Calculated properties

MoSi2-type Ti2Zn [I4/mmm], (001) surface, 5.4 Å film by DFT (r2SCAN) => average DOS within approximately ±0.2 eV of the Fermi level 2.515 states/eV per atom
hexagonal close-packed Ru(10-10) slab, 18.6 Å thick film by DFT (r2SCAN) => average DOS within approximately ±0.2 eV of the Fermi level 1.003 states/eV per atom
TiMo [Cmmm] by MS2 => average DOS within approximately ±0.2 eV of the Fermi level 1.111 states/eV per atom, Fermi velocity averaged over the Fermi surface 4.642 10⁵ m/s
Ge₂P₂Te [P-3m1], 2D slab, 3 ML by DFT (PBEsol) => average DOS within approximately ±0.2 eV of the Fermi level 0.395 states/eV per atom